At the GGA-PBEsol level, Cd at the Ge position in Hf3Ge2 (P4/mbm) (substitution level 1/12) shows a substitution energy of 2.4 eV.